A Zr atom (bonded to 2 Cl and 10 C) of gaseous dichlorobis(cyclopentadienyl)zirconium (ZrCp2Cl2) (in the isolated-molecule limit) was studied in r2SCAN+rVV10, where its length of the Zr–Cl bond equals 2.42 angstrom, its d_min(Zr–C) equals 2.51 angstrom and its length of the longest zirconium–carbon bond equals 2.55 angstrom.